When intact adsorbed La(iPrCp)3 on α-cristobalite SiO2(101) surface with 4.9 single silanol groups per nm² (surface coverage 0.61 nm⁻²) is calculated with r2SCAN on r2SCAN+rVV10 geometries, the vacuum level (VL) shift due to the adsorbate, referenced to the adsorbate-free surface is -0.14 eV.

We ran r2SCAN on r2SCAN+rVV10 geometries on reacted SiCl2 (turned into Cl3Si (with Cl from the slab, on Si)) on chlorine-passivated Si(100)-2×1 surface with a single Cl on every dimer atom (surface coverage 0.85 nm⁻²) (remark: other products may be lower) and found that its vacuum level (VL) shift due to the adsorbate, referenced to the adsorbate-free surface is -0.07 eV.